trigonal Mg5BaAs4 (P-3m1), point defect Se_{As}, defect at 2d (1/3, 2/3, 0.85), optimal synthesis conditions for its formation | r²SCAN with HSE06 band edges | formation energy with Fermi level at valence band top (charge +1) -0.83 eV | formation energy with Fermi level at valence band top (charge 0) 0.54 eV
hexagonal Eu4OBr6 (P6_3mc), Eu diffusion via vacancies, ion charge: 2, path: the easiest | HSE06 on a learned potential's paths | migration barrier 1.77 eV